First-principles data

HSE06 predicts that As1 In1 O3 (space group #160) has a computed smallest direct band-gap energy E_g,dir of 5.14 eV.